DFT results

According to vdW-DF2, SiMe3(NMe2) adsorbed on bare IrO2(110) (coverage 0.83 per nm², intact) (remark: distant slab atoms move, so it may depend on the cell's size; the thin slab distorts; at best metastable, as a reacted form is lower in r2SCAN+rVV10) has a shortest adsorbate–surface H–Ir distance of 1.98 Å.